Computed values

Crystal, System, Method, Remark, Result
reaction Mo((CH3)3CN)2(N(CH3)2)2(g) + 4 O2(g) → Mo(s) + 2 CH3C(CH2)CH3(g) + 4 CO2(g) + 7 H2(g) + 2 N2(g), -, r2SCAN+rVV10//rev-vdW-DF2, "this method missed its lab check, putting depositions too far uphill", "electronic reaction energy ΔE_r -11.19 eV; Δ_rG at 200 °C, p_i = 1 bar for every gas -18.93 eV; Δ_rG at 300 °C, p_i = 1 bar for every gas -20.22 eV; Δ_rG at 400 °C, p_i = 1 bar for every gas -21.54 eV"
m-hafnium oxide, "defect pair of a vacancy on the oxygen sublattice and an indium substitutional on hafnium, charge -2, spin 1/2, on the O site with 3 Hf at a mean 2.08 Å, about C1 symmetry, nucleus: Hf with 7 O at 2.04 to 2.26 Å, 5.8 Å from the atom with the most spin", r2SCAN on HSE06 geometries, -, spin-up minus spin-down electron count in the atom's Voronoi cell 0.009 electrons